Computed values

According to PBEsol, Zn4Cd2S3Se3 [Pm] has a calculated largest eigenvalue gap in the neighborhood of the Fermi level of 1.048 eV and a calculated E_gap (HOMO-LUMO) of 1.048 eV. According to MGGAC, the (1 0 0) surface plane of VTi2C3 [I4/mmm] (4.5 Å thick film) has a work function of 4.17 eV. According to PBEsol, Al6AsN5 [P31m] has a bulk modulus B of 167 GPa. According to r2SCAN+D3(BJ)-ATM+SOC, Cl substituting for Te (site 2 of 4) in Cd3Hg3S2Te4 [Pm] (1 in 8) has a substitutional energy of -0.33 eV. At the HSE06 level, P-site Sn in chalcopyrite-type CuPN2 (substituted fraction x = 1/10) shows a calculated largest eigenvalue gap in the neighborhood of the Fermi level of 2.571 eV, a calculated E_gap (HOMO-LUMO) of 0.508 eV, a net spin magnetisation per cell of 1 μB and a largest on-site spin moment of 0.630 μB. According to r2SCAN0, KZnB3O6 [P-1] has a calculated largest eigenvalue gap in the neighborhood of the Fermi level of 7.306 eV and a calculated E_gap (HOMO-LUMO) of 7.306 eV. At the WC level, In-site Li in antiperovskite InSc3N (substituted fraction x = 1/8) shows a DOS near EF (about ±0.4 eV) of 0.520 states/eV per atom. At the r²SCAN level, the (100) surface of NdOBr [P4/nmm] (4.0 Å film) shows a valence band maximum below the vacuum level of 6.20 eV. At the MS0 level, the (11-20) surface plane of GaHgSbTe [R3m] (11.1 Å thick film) (remark: doubtful: it includes the strain energy of another functional's geometry) shows a γ_surf of 0.32 J/m^2. According to r²SCAN, Pd9ZrLa2 [P4/mmm] has a DOS near EF (about ±0.4 eV) of 0.209 states/eV per atom. According to MACE-MPA-0 (machine-learned potential), the (1 0 0) surface plane of CoLaBN [P4/nmm] (5.5 Å thick film) has a γ_surf of 1.80 J/m^2. At the HSE06 level, a neutral Rh vacancy (site 3 of 3) in Rh5Sr2Ge4 [Fmmm] (33-atom host supercell, chemical potentials taken from the elemental phases) (remark: doubtful: it includes the strain energy of another functional's geometry) shows a formation energy E_f of 1.93 eV.